Computed values

Within r²SCAN+rVV10, the cesium thallium indium bromide Cs2Tl3InBr6 in C2/m, no. 12 is found to have an In NQCC (absolute value) of 39.4 MHz and a highest nuclear quadrupole resonance frequency of indium of 6.55 MHz. Within r²SCAN+U, LaNiIrO6 in P312 is found to have a Ni NQCC (absolute value) of 25.9 MHz, a highest nuclear quadrupole resonance frequency of nickel of 13.0 MHz, an EFG tensor eigenvalue V_zz for O of -7.11 ×10²¹ V/m², an O-site field-gradient asymmetry parameter of 0.67, an O NQCC (absolute value) of 4.40 MHz and a highest nuclear quadrupole resonance frequency of oxygen of 1.23 MHz. Within DFT-r2SCAN, SrCaPd2 in P4/mmm is found to have a Ca NQCC (absolute value) of 1.10 MHz, a highest nuclear quadrupole resonance frequency of calcium of 0.236 MHz, an EFG tensor eigenvalue V_zz for Pd of -1.51 ×10²¹ V/m², a Pd-site field-gradient asymmetry parameter of 0.00, a Pd NQCC (absolute value) of 24.1 MHz and a highest nuclear quadrupole resonance frequency of palladium of 7.22 MHz. Within DFT-r2SCAN, Ti4BN2 in Cmcm, no. 63 is found to have a N NQCC (absolute value) of 0.451 MHz and a highest nuclear quadrupole resonance frequency of nitrogen of 0.363 MHz. Within DFT-r2SCAN, USbAs in P4/nmm, no. 129 is found to have an As NQCC (absolute value) of 27.6 MHz and a highest nuclear quadrupole resonance frequency of arsenic of 15.9 MHz. C15H13ClN2S in P-1, no. 2 was studied in r²SCAN+rVV10, where its Cl NQCC (absolute value) equals 67.8 MHz and its highest nuclear quadrupole resonance frequency of chlorine equals 34.0 MHz. Within DFT-r2SCAN, NH4RbBr2 in I41/amd, no. 141 is found to have a N NQCC (absolute value) of 0.130 MHz, a highest nuclear quadrupole resonance frequency of nitrogen of 0.098 MHz, an EFG tensor eigenvalue V_zz for H of 3.15 ×10²¹ V/m², a H-site field-gradient asymmetry parameter of 0.03, a H NQCC (absolute value) of 0.217 MHz and a highest nuclear quadrupole resonance frequency of hydrogen of 0.165 MHz. Within DFT-r2SCAN, Ba2MgB6O12 in R-3 is found to have a Mg NQCC (absolute value) of 2.96 MHz, a highest nuclear quadrupole resonance frequency of magnesium of 0.888 MHz, an EFG tensor eigenvalue V_zz for B of 2.57 ×10²¹ V/m², a B-site field-gradient asymmetry parameter of 0.67, a B NQCC (absolute value) of 2.53 MHz and a highest nuclear quadrupole resonance frequency of boron of 1.36 MHz. HfZrCO in R3m was studied in DFT-r2SCAN, where its O NQCC (absolute value) equals 0.589 MHz and its highest nuclear quadrupole resonance frequency of oxygen equals 0.177 MHz. Within DFT-r2SCAN, the cerium palladium germanide CePd2Ge2 in I4/mmm, no. 139 is found to have a Ge NQCC (absolute value) of 27.1 MHz and a highest nuclear quadrupole resonance frequency of germanium of 4.52 MHz. the lead bismuth indium chloride PbBiInCl6 in P-31c, no. 163 was studied in r²SCAN+rVV10, where its Cl NQCC (absolute value) equals 15.6 MHz and its highest nuclear quadrupole resonance frequency of chlorine equals 8.77 MHz. the strontium copper silver arsenide SrCuAgAs2 in P4/nmm, no. 129 was studied in DFT-r2SCAN, where its Cu NQCC (absolute value) equals 4.36 MHz, its highest nuclear quadrupole resonance frequency of copper equals 2.18 MHz, its EFG tensor eigenvalue V_zz for Ag equals -8.25 ×10²¹ V/m² and its Ag-site field-gradient asymmetry parameter equals 0.00. Ti2N2F in I4/mmm, no. 139 was studied in DFT-r2SCAN, where its N NQCC (absolute value) equals 0.047 MHz, its highest nuclear quadrupole resonance frequency of nitrogen equals 0.035 MHz, its EFG tensor eigenvalue V_zz for F equals 8.19 ×10²¹ V/m² and its F-site field-gradient asymmetry parameter equals 0.00. Within r²SCAN+rVV10, C26H24Br2CoN4O8 in P-1, no. 2 is found to have a Br NQCC (absolute value) of 547 MHz and a highest nuclear quadrupole resonance frequency of bromine of 274 MHz. Within DFT-r2SCAN, SrCoAgP in P4/nmm is found to have a Co NQCC (absolute value) of 21.6 MHz, a highest nuclear quadrupole resonance frequency of cobalt of 4.64 MHz, an EFG tensor eigenvalue V_zz for Ag of 11.0 ×10²¹ V/m², an Ag-site field-gradient asymmetry parameter of 0.00, an EFG tensor eigenvalue V_zz for P of 0.10 ×10²¹ V/m² and a P-site field-gradient asymmetry parameter of 0.00. C6H5CuN4O2S in P21/c, no. 14 was studied in r²SCAN+rVV10, where its S NQCC (absolute value) equals 35.4 MHz and its highest nuclear quadrupole resonance frequency of sulfur equals 17.9 MHz. MgCuAu4Al2 in R-3m was studied in DFT-r2SCAN, where its Cu NQCC (absolute value) equals 1.36 MHz, its highest nuclear quadrupole resonance frequency of copper equals 0.682 MHz, its EFG tensor eigenvalue V_zz for Al equals 0.12 ×10²¹ V/m², its Al-site field-gradient asymmetry parameter equals 0.00, its Al NQCC (absolute value) equals 0.412 MHz and its highest nuclear quadrupole resonance frequency of aluminum equals 0.124 MHz. Within DFT-r2SCAN, the calcium palladium germanide Ca5Pd2Ge in I4/mcm, no. 140 is found to have a Ge NQCC (absolute value) of 9.15 MHz and a highest nuclear quadrupole resonance frequency of germanium of 1.52 MHz. Within r²SCAN+rVV10, the rubidium potassium silver iodide RbKAgI3 in P21/m, no. 11 is found to have a K NQCC (absolute value) of 0.603 MHz, a highest nuclear quadrupole resonance frequency of potassium of 0.304 MHz, an EFG tensor eigenvalue V_zz for Ag of -1.36 ×10²¹ V/m² and an Ag-site field-gradient asymmetry parameter of 0.93. lutetium oxyselenide in P63/mmc, no. 194 was studied in DFT-r2SCAN, where its O NQCC (absolute value) equals 1.19 MHz, its highest nuclear quadrupole resonance frequency of oxygen equals 0.357 MHz, its EFG tensor eigenvalue V_zz for Se equals 6.72 ×10²¹ V/m² and its Se-site field-gradient asymmetry parameter equals 0.00. Within DFT-r2SCAN, the potassium sodium phosphide KNaP3 in Fmmm, no. 69 is found to have a Na NQCC (absolute value) of 1.68 MHz and a highest nuclear quadrupole resonance frequency of sodium of 0.843 MHz. the calcium lanthanum palladium arsenide CaLaPd5As2 in P4/mmm, no. 123 was studied in DFT-r2SCAN, where its La NQCC (absolute value) equals 24.6 MHz, its highest nuclear quadrupole resonance frequency of lanthanum equals 5.28 MHz, its EFG tensor eigenvalue V_zz for As equals 18.2 ×10²¹ V/m², its As-site field-gradient asymmetry parameter equals 0.00, its As NQCC (absolute value) equals 137 MHz and its highest nuclear quadrupole resonance frequency of arsenic equals 68.3 MHz. Within DFT-r2SCAN, LaMg2PtAu in I4mm is found to have a Mg NQCC (absolute value) of 2.58 MHz and a highest nuclear quadrupole resonance frequency of magnesium of 0.724 MHz. Ba(SeH)F in Amm2, no. 38 was studied in DFT-r2SCAN, where its H NQCC (absolute value) equals 0.118 MHz, its highest nuclear quadrupole resonance frequency of hydrogen equals 0.088 MHz, its EFG tensor eigenvalue V_zz for Se equals 40.7 ×10²¹ V/m², its Se-site field-gradient asymmetry parameter equals 0.03, its EFG tensor eigenvalue V_zz for F equals -1.73 ×10²¹ V/m² and its F-site field-gradient asymmetry parameter equals 0.25.